Simulation summary

HISS predicts that tetragonal Cu2Mg2Sr [I4/mmm] has a calculated band-gap energy of 0.0 eV.

M08-SO predicts that monoclinic C8H4N2S2 [P2_1/c] (under 3 GPa) has a calculated band-gap energy of 6.0 eV.

vdW-DF-cx predicts that orthorhombic NiCo4 [Immm] ((100) biaxial strain, ε∥ = +2%, ε⊥ = 0) has a calculated band-gap energy of 0.0 eV.

PBEsol+D3(BJ) predicts that trigonal Hg5MgTe6 [P3m1] has a calculated band-gap energy of 0.0 eV.

LDA predicts that tetragonal NbZnAgO4 [I-4] (biaxial ε∥ = -1.5%, (001) plane) has a calculated band-gap energy of 2.0 eV.

HSE06 predicts that orthorhombic TiWTe4 [Cmm2] has a calculated band-gap energy of 0.0 eV.

HSE06 predicts that tetragonal Ga2NiCo [P4/mmm] (P4/mmm ordering, 33% unlike pairs) has a calculated band-gap energy of 0.0 eV.

r2SCAN+rVV10 predicts that orthorhombic GaAlS2Te [Pmm2] has a calculated band-gap energy of 2.6 eV.

GLLB-SC gives monoclinic CdCu2SiSe2Te2 [C2] (uniaxially strained by -3% along [001]) a calculated band-gap energy of 1.3 eV.

HISS gives trigonal Pb2FeC6As6 [P-31m] a calculated band-gap energy of 0.0 eV.

HSE06 predicts that LiSb3O4Br2 [Amm2] has a calculated band-gap energy of 2.6 eV.

AM05 predicts that tetragonal AlCu3Pt4 [I4/mmm] (biaxial ε∥ = +1%, (001) plane) has a calculated band-gap energy of 0.0 eV.